DFT results

Pb2SeTe (R-3m, No. 166) (at p = 1 GPa) was studied in GFN1-xTB (tight binding), where its lowest ω_opt(Γ) (< 0 if imaginary) equals -31.26 cm-1.
Within vdW-DF-cx, HfTiO4 (hafnium titanium oxide) (I-4m2, No. 119) (at p = 20 GPa) is found to have a lowest ω_opt(Γ) (< 0 if imaginary) of 88.67 cm-1.
Within PET-OMat-S (machine-learned potential), Li3Au5 (P3m1) is found to have a lowest ω_opt(Γ) (< 0 if imaginary) of 16.69 cm-1.
Within SevenNet-l3i5 (machine-learned potential), intermetallic LaAu (Cmcm, No. 63) is found to have a lowest ω_opt(Γ) (< 0 if imaginary) of 36.89 cm-1.
Within PBE+D3, fluorite-type Ga2Au is found to have a lowest ω_opt(Γ) (< 0 if imaginary) of 147.1 cm-1.
Within LDA, C (R-3m, No. 166) is found to have a lowest ω_opt(Γ) (< 0 if imaginary) of 16.40 cm-1.
marcasite-type OsP2 (Pnnm, No. 58) (uniaxial [100] strain of +2%) was studied in PBEsol, where its lowest ω_opt(Γ) (< 0 if imaginary) equals 152.3 cm-1.
Ge3Si (R3m, No. 160) (biaxially strained by -2.4% in the (11-20) plane) was studied in PBEsol, where its lowest ω_opt(Γ) (< 0 if imaginary) equals 56.02 cm-1.